First-principles data

formula & space group & system & theory & remark & result \\
\hline
Zr4Ti3N7 & P-1 & Mo substituting for Ti (site 2 of 2), 1 in 6 & PBEsol & - & ΔE$_{sub}$ 2.81 eV \\
monoclinic Ba$_3$La$_3$As$_2$PSe$_3$ & Cm & - & r2SCAN & - & cell volume per atom 32.8 Å^3/atom \\
orthorhombic W$_2$TiMoS$_8$ & Pmm2 & neutral S vacancy (next to 2 Ti and 1 W), 24-atom cell, from the pure elements & rev-vdW-DF2 & doubtful: it includes the strain energy of another functional's geometry & defect formation energy 2.38 eV \\
triclinic ZrSn$_3$SSe$_7$ & P1 & Cl dopant on a Se site (site 1 of 7), 1 in 14 & r2SCAN+D3(BJ) & - & ΔE$_{sub}$ -1.36 eV \\
monoclinic ordered NbAs$_{0.5}$P$_{0.5}$ & C2 & Hf dopant on a Nb site (site 5 of 5), 1 in 16 & rev-vdW-DF2 & doubtful: it includes the strain energy of another functional's geometry & ΔE$_{sub}$ -0.37 eV \\
orthorhombic Y$_2$IrNi & Amm2 & (010)-oriented surface, 7.7 Å film & r2SCAN & - & nearest-neighbor distance averaged over all atoms 2.619 Å; slab thickness d between the centres of the outermost atoms 5.917 Å; closest atom–atom distance 2.379 Å \\
trigonal ZrNiAuAl & P$\bar{3}$m1 & - & SevenNet-0 (machine-learned potential) & - & cell volume per atom 17.0 Å^3/atom \\
Ti4Co5Ag & P4/mmm & - & HSE06 & - & computed band gap 0.00 eV \\
triclinic NbOBr$_2$ & P$\bar{1}$ & - & r2SCAN+D3(BJ) & - & computed minimum direct energy gap 1.208 eV \\
rhombohedral RhPt$_2$Al$_4$ & R$\bar{3}$m & - & PET-OMat-S (machine-learned potential) & - & softest optical mode frequency at q = 0 (negative if unstable) 87.26 cm-1 \\
rhombohedral CsLaTe$_2$ & R$\bar{3}$m & neutral Te vacancy, 28-atom cell & PBEsol & doubtful: the moment doesn't fit the electron count, so bands are partly filled on this k-mesh & total spin moment per cell 1.161 μB; maximum site-projected spin moment 0.068 μB \\
Zr3Ti3Ge2Si & P-62m & - & r2SCAN+SOC & - & near-Fermi-level density of states (DOS, window half-width ≈ 0.2 eV) 0.562 states/eV per atom \\